AM05 gives VTiCN in R3m a density of states within about 0.4 eV of the Fermi level of 0.431 states/eV per atom.
DFT (PBE) predicts that a neutral O vacancy in Hf2CO in R-3m (28-atom cell, from the pure elements) (remark: doubtful: it includes the strain energy of another functional's geometry) has a formation energy of 4.37 eV.
DFT (PBEsol) gives Al replacing Si in α-zirconium monosilicide (6.25% Al doping, -1.6% biaxial strain in the (001) plane) a density of states within about 0.4 eV of the Fermi level of 0.311 states/eV per atom.
MACE-MPA-0 (machine-learned potential) gives the (010) surface of RuNiGe2 in Pmc21 (12.3 Å film) a surface energy of 2.11 J/m².